DFT results

| Crystal | Space group | System | Method | Remark | Maximum zone-center phonon frequency (no LO-TO splitting) [cm^-1] |
|---|---|---|---|---|---|
| Ni$_{5}$Co | P-62m | on the lattice of CoPd5 | r2SCAN | doubtful: the result may have an error that comes from the set-up or the analysis; without LO-TO splitting | 139 |